First-principles data

crystal; space group; theory; result
CuGaSSe; Cc, #9; DFT (r2SCAN); "normalized first moment of the occupied Se 4p projected density of states about the VBM -3.80 eV; sulfur 3p occupation number per atom 4.7; normalized first moment of the occupied S 3p projected density of states about the VBM -4.45 eV"
AsBaS3; P2_1/c, #14; r2SCAN+rVV10; normalized first moment of the occupied S 3p projected density of states about the VBM -1.71 eV
Mn2S4Sn; Cmmm, #65; DFT (r2SCAN); normalized first moment of the occupied S 3p projected density of states about the VBM -3.00 eV
CrNa3Np2S6; C2/m, #12; DFT (r2SCAN); normalized first moment of the occupied S 3p projected density of states about the VBM -3.41 eV
In2K2Se3; C2/m, #12; r2SCAN+rVV10; normalized first moment of the occupied Se 4p projected density of states about the VBM -2.00 eV
ordered NaAlTe1.5S0.5; C2, #5; r2SCAN+rVV10; normalized first moment of the occupied S 3p projected density of states about the VBM -2.68 eV
Cu3LaS3; P-31m, #162; DFT (r2SCAN); normalized first moment of the occupied S 3p projected density of states about the VBM -4.02 eV
Br12Cs5Tl2; P-1, #2; r2SCAN+rVV10; normalized first moment of the occupied Br 4p projected density of states about the VBM -1.66 eV
Sn3SrTe4; P4/mmm, #123; r2SCAN+rVV10; normalized first moment of the occupied Te 5p projected density of states about the VBM -2.76 eV
Cs2HfBr4Cl2; C2/m; r2SCAN+rVV10; normalized first moment of the occupied Cl 3p projected density of states about the VBM -1.85 eV
AgBaS3Sc; Cmcm, #63; DFT (r2SCAN); normalized first moment of the occupied S 3p projected density of states about the VBM -2.51 eV
HgKPuSe3; Cmcm, #63; r2SCAN+rVV10; "normalized first moment of the occupied Pu 5f projected density of states about the VBM -0.78 eV; selenium 4p occupation number per atom 4.7; normalized first moment of the occupied Se 4p projected density of states about the VBM -2.64 eV"
BrInS; P2_1/c, #14; r2SCAN+rVV10; normalized first moment of the occupied Br 4p projected density of states about the VBM -1.95 eV
Rb2AgLuCl6; Fm-3m; r2SCAN+rVV10; "normalized first moment of the occupied Lu 4f projected density of states about the VBM -3.54 eV; chlorine 3p occupation number per atom 5.6; normalized first moment of the occupied Cl 3p projected density of states about the VBM -2.44 eV"
AuBr6InTl2; P1, #1; r2SCAN+rVV10; "normalized first moment of the occupied In 5s projected density of states about the VBM -6.04 eV; indium 5p occupation number per atom 1.5; bromine 4p occupation number per atom 5.3; normalized first moment of the occupied Br 4p projected density of states about the VBM -1.88 eV"
K2Sb2Se6U; C2/m, #12; r2SCAN+rVV10; "normalized first moment of the occupied Sb 5s projected density of states about the VBM -8.27 eV; antimony 5p occupation number per atom 2.3; selenium 4p occupation number per atom 4.6; normalized first moment of the occupied Se 4p projected density of states about the VBM -2.52 eV"
Cl2HgSn; R-3m, #166; r2SCAN+rVV10; normalized first moment of the occupied Cl 3p projected density of states about the VBM -3.56 eV
BiEuFr; P4/nmm, #129; r2SCAN+rVV10; normalized first moment of the occupied Bi 6p projected density of states about the VBM -1.63 eV
BiPoCl; P3m1; r2SCAN+rVV10; normalized first moment of the occupied Cl 3p projected density of states about the VBM -2.92 eV
La3AgSnS7; P63; DFT (r2SCAN); "normalized first moment of the occupied Sn 5s projected density of states about the VBM -8.29 eV; tin 5p occupation number per atom 2.0; sulfur 3p occupation number per atom 4.7; normalized first moment of the occupied S 3p projected density of states about the VBM -2.03 eV"
Tl2MnCl4; P21/m; r2SCAN+U+rVV10; normalized first moment of the occupied Cl 3p projected density of states about the VBM -1.98 eV
CsLuSeTe2Zn; Cmcm, #63; r2SCAN+rVV10; "normalized first moment of the occupied Zn 3d projected density of states about the VBM -6.98 eV; tellurium 5s occupation number per atom 1.8; normalized first moment of the occupied Te 5s projected density of states about the VBM -10.59 eV; tellurium 5p occupation number per atom 4.8; normalized first moment of the occupied Te 5p projected density of states about the VBM -1.84 eV; selenium 4p occupation number per atom 5.0"
Ag2Bi3LiS6; C2/m, #12; DFT (r2SCAN); normalized first moment of the occupied S 3p projected density of states about the VBM -2.96 eV
Dy4Te3S4; C2/m; r2SCAN+rVV10; normalized first moment of the occupied S 3p projected density of states about the VBM -2.33 eV